DFT results

formula  system  theory  remark  result
amorphous In-Ga-Zn oxide (In:Ga:Zn = 5:1:6)  6 Ga atoms, defect-free, quenched sample 6  LAK on r2SCAN geometries  such values missed their lab check; a learned potential made the glass  avg. ⁷¹Ga QCC magnitude (C_Q, all sites) 17.1 MHz; magnitude of the ⁷¹Ga quadrupole coupling constant C_Q averaged over the 5 atoms with 4 O nearest neighbors 17.1 MHz
a-In–Ga–Zn–O with cation ratio In:Ga:Zn = 1:3:2  36 Ga atoms, quenched sample no. 6, free of defects  r2SCAN with semicore states  such values missed their lab check; a learned potential made the glass  avg. ⁷¹Ga QCC magnitude (C_Q, all sites) 17.6 MHz; magnitude of the ⁷¹Ga quadrupole coupling constant C_Q averaged over the 26 atoms with 4 O nearest neighbors 18.2 MHz; magnitude of the ⁷¹Ga quadrupole coupling constant C_Q averaged over the 10 atoms with 5 O nearest neighbors 16.2 MHz
a-In–Ga–Zn–O with cation ratio In:Ga:Zn = 2:1:2  14 Ga atoms, quenched sample no. 5, free of defects  r2SCAN with semicore states  such values missed their lab check; a learned potential made the glass  avg. ⁷¹Ga QCC magnitude (C_Q, all sites) 17.8 MHz; magnitude of the ⁷¹Ga quadrupole coupling constant C_Q averaged over the 11 atoms with 4 O nearest neighbors 18.5 MHz; magnitude of the ⁷¹Ga quadrupole coupling constant C_Q averaged over the 3 atoms with 5 O nearest neighbors 15.2 MHz
a-Ga₂O₃  72 Ga atoms, quenched sample no. 7, free of defects  r2SCAN with semicore states  such values missed their lab check; a learned potential made the glass  avg. ⁷¹Ga QCC magnitude (C_Q, all sites) 18.0 MHz; magnitude of the ⁷¹Ga quadrupole coupling constant C_Q averaged over the 37 atoms with 4 O nearest neighbors 18.2 MHz; magnitude of the ⁷¹Ga quadrupole coupling constant C_Q averaged over the 29 atoms with 5 O nearest neighbors 18.2 MHz; magnitude of the ⁷¹Ga quadrupole coupling constant C_Q averaged over the 6 atoms with 6 O nearest neighbors 16.7 MHz
gallium zinc oxide (amorphous, 1 Ga per 1 Zn)  36 Ga atoms, quenched sample no. 3, free of defects  r2SCAN with semicore states  such values missed their lab check; a learned potential made the glass  avg. ⁷¹Ga QCC magnitude (C_Q, all sites) 18.1 MHz; magnitude of the ⁷¹Ga quadrupole coupling constant C_Q averaged over the 28 atoms with 4 O nearest neighbors 17.1 MHz; magnitude of the ⁷¹Ga quadrupole coupling constant C_Q averaged over the 8 atoms with 5 O nearest neighbors 21.4 MHz